DFT results

Compound, Space group, Theory, Bulk modulus B [GPa]
KCu4S3, P4/mmm, r2SCAN, 52
TlTiO(PO4), Pna21, r2SCAN, 90
Rh3Zn2In2, C2/m, r2SCAN, 119
BaHfN2, P4/nmm, r2SCAN, 112
AgTeSe3, C2/m, r²SCAN+rVV10, 32
Au3TiTe4, P-43m, r²SCAN+rVV10, 27
wurtz-kesterite Ag2CdSnS4, -, r²SCAN+rVV10, 59
Sr5PdP, P21/m, r²SCAN+rVV10, 17
Cu2HgSnSe2S2, Fmm2, r2SCAN, 65
Sr2Pd3Si, R-3m, r2SCAN, 88
defect pyrochlore PbSnO3, -, r2SCAN, 137
ThNiAl, P-62m, r2SCAN, 109
TiNbInC, P-6m2, r2SCAN, 157
MnRh5Pd2, I4/mmm, r2SCAN, 225
La2Ni2Ga3Sn, Cmmm, r2SCAN, 89
AgOF, P-1, r2SCAN, 30
SrTaNbIr2, I-4m2, r2SCAN, 142
Y3Rh4In, P4/mmm, r2SCAN, 127
VPdAu2, P21/m, r2SCAN, 152
NbW3, Fm-3m, r2SCAN, 284
ErMoO4Br, P-1, r2SCAN, 57
ZrPd3Au4, Immm, r2SCAN, 163
C8H6Cl2O2, P-1, r²SCAN+rVV10, 13
Sr2MgIr4Ga3, P-4m2, r2SCAN, 114
Sc3VC3, Cmcm, r2SCAN, 141
Pd3Cu2Ag, P4/mmm, r2SCAN, 160
CaMnTeO6, P312, r²SCAN+U, 116
Nb3ZnC, Cmcm, r2SCAN, 197
CsFeO2, Fd-3m, r²SCAN+U, 82
BiFe2ScO6, R3, r²SCAN+U, 160
RbFe(HPO3)2, P63mc, r²SCAN+U, 51
Y2Ni4IrGe3, P-4m2, r2SCAN, 147